Computed values

According to r2SCAN+rVV10, Cl2LiO4Sb3 (No. 38) has a V/N of 16.2 Å³/atom.